DFT results

## CoC2N2S2, nanosheet, +3% in-plane uniaxial strain perpendicular to the shortest lattice vector
MACE-MPA-0 (machine-learned potential) results
total energy per atom referenced to zero strain: 7.772 meV/atom
uniaxial stress (tension positive): 3.222 N/m